r²SCAN-L gives Ti2ZrBa3O9 [Amm2, No. 38] (at p = 3 GPa) a me* of 0.69 m_e.